Simulation summary

| Formula | System | Theory | Remark | Result |
|---|---|---|---|---|
| TiN(111) with θ(O) = 1 at the next N sites and θ(H) = 1/3 on top of the O | reaction CoCp(CO)2 → Co(C5H5)(CO)* + CO (CoCp(CO)2 = dicarbonyl(cyclopentadienyl)cobalt), slab cell with a surface area of 0.93 nm² | RPBE//r2SCAN+rVV10 | not checked against measurements; a structure isn't fully relaxed | reaction energy from the separated reactants to the adsorbed products 2.29 eV; energy required to desorb the gaseous product -0.14 eV |
| amorphous HfO2 with 6.7 OH per nm² | reaction C8H11O2Si* + H2O → C8H12O3Si + H* at a full inhibitor layer of trimethoxy(phenyl)silane (bound by SiPh(OMe)3 + H* → SiC8H11O2* + CH4O; 2.5 per nm²), 1.19 nm² cell, gas at 10 Pa | transition-state theory on optB88-vdW//r2SCAN+rVV10 | r2SCAN+rVV10 missed its lab check on layers' densities and losses; a higher saddle may lie on the way; one patch of a glass that a learned potential made; with estimated vibrations | log10(k/s⁻¹) from the adsorbed state at 250 °C 1.0 |
| amorphous SiO2 surface bearing 4.1 OH groups per nm² | H2O adsorbed on a full inhibitor layer of butyltrihydroxysilane (bound by Si(nBu)(OH)3 + H* → SiC4H11O2* + H2O; 2.8 per nm²), slab cell with a surface area of 1.45 nm² | r2SCAN+rVV10 | one patch of a glass that a learned potential made; the slab has a lower form | supercell dipole moment change due to adsorption, positive when the positive end points to the vacuum -0.12 e Å; shift in the adsorption energy due to zero-point vibrations 0.10 eV; entropy of adsorption in the harmonic approximation at 250 °C and 1 bar -144 J/(mol K) |
| clean W(110) | reaction [C6H5N]H* + LaCp3 → [C6H5N]La(C5H5)2* + CpH (LaCp3 = tris(cyclopentadienyl)lanthanum) at a full inhibitor layer of aniline (bound by aniline → C6H6N* + ½ H2; 2.7 per nm²), slab cell with a surface area of 1.48 nm² | r2SCAN+rVV10 | - | Bader atomic charge of the N atom taking part in the reaction, at the transition state -1.25 e; Bader atomic charge of the H atom taking part in the reaction, at the transition state 0.23 e; Bader atomic charge of the La atom taking part in the reaction, at the transition state 1.89 e; Bader atomic charge of the C atom taking part in the reaction, at the transition state -0.21 e |
| clean Ru(0001) | H2 adsorbed on a full inhibitor layer of pivalic acid (bound by tBuCOOH → C5H9O2* + ½ H2; 3.8 per nm²), slab cell with a surface area of 1.57 nm² | rev-vdW-DF2//r2SCAN+rVV10 | r2SCAN+rVV10 missed its lab check on layers' densities and losses; a bond of the adsorbed molecule is much longer than in the gas | adsorption energy for molecular (undissociated) adsorption, negative if favourable -0.48 eV |
| clean Cu(111) | tetrakis(dimethylamido)hafnium adsorbed on a full inhibitor layer of isopropanol (bound by iPrOH → C3H7O* + ½ H2; 3.4 per nm²), slab cell with a surface area of 1.48 nm² | transition-state theory on optB88-vdW//r2SCAN+rVV10 | not checked against measurements; with estimated vibrations | log10 of the rate constant for non-dissociative desorption in s⁻¹ at 150 °C 10.5; log10 of the rate constant for non-dissociative desorption in s⁻¹ at 250 °C 12.2 |